Compound; Space group; Functional; Remark; me* [mₑ]
BiSeO; I4/mmm, No. 139; DFT (r2SCAN); -; 0.28
Ca3Zn5S7Se; P3m1; DFT (r2SCAN); -; 0.24
KMgTlF4; I4mm, No. 107; mBEEF; -; 0.63
MgPO3; R-3, No. 148; DFT (r2SCAN); -; 0.87
RbKH2; R3m, No. 160; LMBJ; -; 0.64
InAl4As4Sb; R3m, No. 160; optB86b-vdW; -; 0.08
BaSrAl4O8; P-31m, No. 162; r2SCAN+D3(BJ)-ATM; -; 0.41
K3CuO2; Ibam; DFT (r2SCAN); -; 0.78
YSc2InN4; Pmm2, No. 25; DFT (r2SCAN); -; 0.31
La2Se2HF; P-6m2, No. 187; DFT (r2SCAN); -; 0.44
TlPbBr3; R3c, No. 161; DFT (PBEsol); -; 0.79
CaSiSeO6; P312, No. 149; HISS+SOC; -; 0.68
LiLuAg2P2; P-3m1, No. 164; DFT (r2SCAN); doubtful: the gap is so narrow that the bands may be inverted; 0.22
Na2Cu2SSe; Amm2, No. 38; DFT (r2SCAN); -; 0.31
NaTl2AlF6; Fm-3m, No. 225; mTASK; -; 0.56
Li2PbGeTe2SSe; Cm; DFT (r2SCAN); doubtful; 0.80